DFT results

Calculations on a dilute Ga solute in Y2Fe3Si6 in P-3m1 with r2SCAN yield an enthalpy of solution of Ga of 0.19 eV, a heat of solution of gallium at its solubility limit of 0.57 eV, a misfit volume of Ga of 7.1 Å³ and an enthalpy of solution at saturation relative to that from the pure element of 0.38 eV. With r2SCAN, we obtain for a dilute Ga solute in LaGe3 in Cmcm an enthalpy of solution of Ga of 0.07 eV, a heat of solution of gallium at its solubility limit of 0.36 eV, a misfit volume of Ga of 6.2 Å³ and an enthalpy of solution at saturation relative to that from the pure element of 0.29 eV. Calculations on Ga in dilute solid solution in GeHf in Fm-3m, #225 with r2SCAN yield an enthalpy of solution of Ga of 0.77 eV, a heat of solution of gallium at its solubility limit of 1.07 eV, a misfit volume of Ga of -0.5 Å³ and an enthalpy of solution at saturation relative to that from the pure element of 0.29 eV.